Calculated properties

Compound; Space group; Theory; Electron effective mass m* [mₑ]
YAlCO; R-3m; LDA; 0.36
CaBi2O6; P-31m; HLE17; 0.49